Task: estimate the one-shot HSE06 on r2SCAN+rVV10 orbitals and geometries result for a free-standing (001) film of 4 cation layers cut from brookite (Pbca) TiO2 (indexed on a 9.2 × 5.4 × 5.1 Å cell, bare) (remark: not checked against measurements; these methods wrongly put other TiO2 phases below rutile).
Answer: energy relative to the bulk rutile (P42/mnm) phase 366.3 meV per cation and energy of the crystal that it was cut from relative to the bulk rutile (P42/mnm) phase -42.7 meV per cation